LDA+U predicts that cubic Ba$_2$ErPO$_6$ (Fm-3m, no. 225) has a mean atomic volume of 12 Å3/atom. PET-MAD-S 1.6 (machine-learned potential) predicts that hexagonal SrPt$_3$Tl$_2$ (P6/mmm, no. 191) has a mean atomic volume of 22 Å3/atom. HSE06 gives tetragonal AgCu$_2$SbTe$_4$ (I-42m, no. 121) (+0.75% (110) biaxial strain) a mean atomic volume of 30 Å3/atom. HSE06 predicts that tetragonal ordered Sr$_{0.5}$Ca$_{1.5}$Li (P4mm, no. 99) has a mean atomic volume of 38 Å3/atom. PET-OMAD-S (machine-learned potential) gives trigonal BaVSbO$_6$ (P312, no. 149) a mean atomic volume of 15 Å3/atom. WC gives BaPbS2 (R-3m) a mean atomic volume of 29 Å3/atom. PBEsol predicts that monoclinic In$_2$BiSbSe$_4$ (P2/m, no. 10) has a mean atomic volume of 27 Å3/atom. r2SCAN+D3(BJ)-ATM predicts that monoclinic ordered YInSe$_{1.5}$S$_{1.5}$ (Cm, no. 8) has a mean atomic volume of 27 Å3/atom.